Simulation summary

Within HSE06, MgCdCoAs2O8 (P1, No. 1) (remark: doubtful: it includes the strain energy of another functional's geometry) is found to have an energy of mixing from Mg2CoAs2O8 and Cd2CoAs2O8 in the P-1 structure of -2.306 meV/atom.

The point defect La_Ba (next to 5 Ba and 4 Ga) in Ba4AuGa (P4/mmm, No. 123) (1 in 16) was studied in SOGGA11, where its density of states within about 0.4 eV of the Fermi level equals 0.960 states/eV per atom.

Within HSE06, the point defect B_Al in tialite (Al2TiO5) (1 in 12) is found to have a lattice constant a of 3.478 Å, a lattice constant b of 9.363 Å, a lattice constant c of 9.952 Å and a change in volume per atom of 0.264 %.

Within PBEsol, the point defect V_O⁰ (site 2 of 6) in Ca2AgTeO6 (P1, No. 1) (30-atom cell, from the pure elements) is found to have a formation energy of 0.5 eV.

Within r2SCAN, a neutral Sb-on-As antisite (site 1 of 4) in Ga2Al5As4Sb3 (R3m) (42-atom cell) is found to have a mean outward shift of the defect site's first shell of neighbours of 0.137 Å and a largest shift of a host atom of 0.173 Å.

a CoPd3(11-20) slab (R-3m, No. 166) (6.7 Å film) was studied in PBEsol, where its magnetic moment equals 0.7 μB/atom.

Cd8Te3Se4S (Cm) was studied in HSE12, where its calculated band gap equals 1.6 eV.

a Sc6In2N(111) slab (Fm-3m, No. 225) (5.1 Å film) was studied in HSE06, where its density of states within about 0.2 eV of the Fermi level equals 1.133 states/eV per atom.

Within HSE06, a neutral Pd vacancy (site 1 of 4) in Ca3Pd8Au (Cm) (36-atom cell) is found to have a density of states within about 0.4 eV of the Fermi level of 0.420 states/eV per atom.

A (11-20) film of TiAuAl (about 11 Å thick) was studied in HISS, where its calculated band gap equals 0.0 eV.

The point defect Gd_Hf in OII-HfO2 (12.5% Gd) was studied in HSE06, where its calculated widest gap near the Fermi level equals 4.575 eV and its calculated gap between filled and empty levels equals 0.000 eV. Measurements on undoped HfO2 (monoclinic, P21/c) find a band gap of 5.8 eV.

Within r²SCAN+SOC, the point defect Nb_Hf⁰ (site 1 of 2) in Hf3NbTi2C6 (C2/m, No. 12) (24-atom cell, from the pure elements) (remark: doubtful: it includes the strain energy of another functional's geometry) is found to have a formation energy of 0.7 eV.

Within PBEsol, Nb3W3Mo2 (Immm, No. 71) (remark: without LO-TO splitting) is found to have a highest zone-center phonon of 273 cm-1.

A two-dimensional (2D) nanosheet of CdCl2 (R-3m, No. 166) (1 layer) was studied in rev-vdW-DF2, where its electron affinity equals 4.3 eV.

Within mBEEF, HfVTa4Si4 (P4/m, No. 83) is found to have a formation energy of -0.5 eV/atom.

Within r2SCAN, Al4Se3STe2 (Cm, No. 8) is found to have a volume of 28 Å³/atom.

Within r²SCAN+rVV10, LiH3NI (P2_1, No. 4) is found to have a calculated widest gap near the Fermi level of 4.691 eV and a calculated gap between filled and empty levels of 4.691 eV.

Within SCAN, the point defect V_Sb⁰ (site 1 of 3) in InAl5P3Sb3 (P3m1, No. 156) (48-atom cell) (remark: doubtful) is found to have a net spin moment of the cell of 1 μB.

Within rev-vdW-DF2, the (110) surface of Sr3Pd2As3 (Cmcm) (8.1 Å film) is found to have a work function of 3.5 eV.

a Mg2Ir3Sb(10-10) slab (P-3m1, No. 164) (15.3 Å film) was studied in HISS, where its density of states within about 0.2 eV of the Fermi level equals 0.278 states/eV per atom.

MgZn3SeTe3 (Cm, No. 8) was studied in PBEsol, where its transverse speed of sound in a polycrystal equals 1.964 km/s and its elastic Debye temperature equals 216.5 K.

Within r2SCAN, a (110) thin film of GdAl (about 8 Å thick, with Ga for the outermost Al) is found to have a density of states within about 0.2 eV of the Fermi level of 0.585 states/eV per atom, a spin polarisation near the Fermi level of 34.25 % and a largest spin moment on one atom of 7.013 μB.

ScInTe3 (Cmc2_1, No. 36) was studied in r²SCAN+rVV10, where its hole mass (harmonic mean over directions) equals 0.402 m_e.

Within r2SCAN, a Ti5Ge(100) slab (Cmmm, No. 65) (7.8 Å film) is found to have a density of states within about 0.2 eV of the Fermi level of 1.151 states/eV per atom.